With DFT (PBEsol), we obtain for the beryllium lithium vanadium oxide BeLiVO4 [I-4, No. 82] (biaxially strained by +2.25% in the (100) plane) a volume of 11.4 Å³/atom.